Task: estimate the HSE06 (partly with r2SCAN force constants) + T-matrix result for beryllium on the gallium site in β-gallium sesquioxide in C2/m (tetrahedral Ga site, charge -1) (remark: not checked against measurements; the defect's scattering is probably a little low; a charged defect's resonance can depend on the cell's size; the change in the bonds probably reaches beyond the atoms calculated).
Answer: lowest resonant phonon-scattering frequency (sharp or broad, from the scattering phase shifts) 5.8 THz

Task: estimate the HSE06 (partly with r2SCAN force constants) + T-matrix result for silicon on the gallium site in ZB gallium monoarsenide (charge +1) (remark: not checked against measurements; the defect's scattering is probably a little low; a charged defect's resonance can depend on the cell's size).
Answer: lowest resonant phonon-scattering frequency (sharp or broad, from the scattering phase shifts) 3.6 THz

Task: estimate the r2SCAN + T-matrix result for interstitial Zn in 4H-SiC in P63mc (4H polytype, neutral) (remark: not checked against measurements).
Answer: lowest resonant phonon-scattering frequency (sharp or broad, from the scattering phase shifts) 2.8 THz

Q: What does r2SCAN + T-matrix give for an interstitial arsenic atom in cubic diamond (carbon) (charge +1, 2 unpaired electrons) (remark: not checked against measurements; leaves out scattering by the defect's spin or reorientation)?
A: The lowest resonant phonon-scattering frequency (sharp or broad, from the scattering phase shifts) is 6.0 THz.

Task: estimate the HSE06 (partly with r2SCAN force constants) + T-matrix result for silicon on the nitrogen site in wurtzite gallium mononitride (charge -1) (remark: not checked against measurements; the defect's scattering is probably a little low; a charged defect's resonance can depend on the cell's size; the change in the bonds probably reaches beyond the atoms calculated).
Answer: lowest resonant phonon-scattering frequency (sharp or broad, from the scattering phase shifts) 4.0 THz

Q: What does PBEsol (partly with r2SCAN force constants) + T-matrix give for oxygen on the nitrogen site in 2H-aluminium nitride (charge -1, O relaxed off the site) (remark: not checked against measurements; the defect's scattering is probably a little low; a charged defect's resonance can depend on the cell's size)?
A: The lowest resonant phonon-scattering frequency (sharp or broad, from the scattering phase shifts) is 2.8 THz.